Computed values

| Formula | Symmetry | Method | Remark | a-axis lattice constant [Å] | Unit-cell parameter c [Å] |
|---|---|---|---|---|---|
| VFe6Ir | P4/mmm, no. 123 | r²SCAN | doubtful | 4.108 | 5.879 |